DFT results

Within PET-OMAD-S (machine-learned potential), a Cd atom occupying an Ag lattice site in orthorhombic AgAlO₂ (1 in 8) is found to have a ΔE_sub of -0.81 eV. Within HSE, the Ag₄Sr(100) surface (space group #139) (4.3 Å film) (remark: doubtful) is found to have a theoretical band gap of 0.26 eV. The (110) surface of Co2PtNi2 (space group I4/mmm) (7.3 Å film) was studied in HSE03 (remark: doubtful: the run may have ended in a false, metastable or unconverged electronic or spin state), where its E_vac − E_F equals 4.53 eV. Within PET-OMAD-S (machine-learned potential), the AuNaSe₂(010) surface (space group #14) (8.4 Å film) is found to have an E_surf of 0.54 J m⁻². Within LDA, Ge₅S₃Se₃ (space group #8) is found to have a theoretical band gap of 0.00 eV. Within r²SCAN, the Ag₃Ga₂Sr(110) surface (space group #12) (8.2 Å film) is found to have an E_vac − E_F of 3.28 eV. AuBi₂Sn (space group #129) was studied in HSE, where its density of states within about 0.4 eV of the Fermi energy equals 0.479 states/eV per atom. A 2D slab of Br₃Pu (space group #63) (1 layer) was studied in optPBE-vdW, where its energy of cleavage equals 0.28 J m⁻².